DFT results

DFT-HSE06 predicts that Al15Cu5Li12MgS25Se7 in #1 has a calculated bandgap energy of 3.97 eV.
DFT-r2SCAN gives alpha-K3NiO2 a calculated bandgap energy of 0.84 eV.